Computed values

TiRuCN (space group R3m) / DFT-PBEsol (remark: without LO-TO splitting) / maximum zone-center phonon frequency (no LO-TO splitting): 634 cm^-1
Ca2P (space group R-3m), biaxially strained by -0.5% in the (0001) plane / DFT (LDA) / N(E) within ~0.2 eV of EF: 0.622 states/eV per atom / average vF: 2.891 10⁵ m/s / elastic strain energy: 0.200 meV atom⁻¹ / average in-plane stress (tensile positive): -0.376 GPa